According to HISS, H at an O vacancy near the interface of amorphous Al2O3 with SnO(001) (depth in a-Al2O3 = 1.1 Å, relative to interface 1) (remark: one site in one model; one charge is only metastable; the same calculation in HSE06 missed its lab check) has a 0/-1 CTL relative to the SnO VBM of 0.49 eV.